Q: What does PBEsol give for the band of the O-H stretch of weakly hydrogen-bonded OH bonded to Al and Si (one mode per cell) at the reacting site before the step Al-O-H* + Hf(NMe2)4 → Al-O-Hf(NMe2)3* + HNMe2 (earlier: AlMe3 monomer binds at O-H and loses Me as CH4, then H2O replaces the grafted group's Me with OH, releasing CH4 (twice)) on α-cristobalite SiO2(101) with 4.9 single silanols per nm² (1.6 nm² cell)?
A: The mean bond length ⟨r⟩ of the stretching bonds is 0.997 Å.